Simulation summary

According to r²SCAN+rVV10, C12H9ClMnN8 in P-1 has an electron effective mass m* of 18.00 m_e.
According to DFT-r2SCAN, Bi2SF4 in P42/mnm has an electron effective mass m* of 0.20 m_e.